compound	space group	system	functional	net magnetization [μB/atom]
HfO<sub>6</sub>Sr<sub>2</sub>V	P-1, triclinic	-	PBE+U	0.00
Al<sub>2</sub>GeMn	Cmcm, orthorhombic	spins alternating (001) planes	LDA	0.00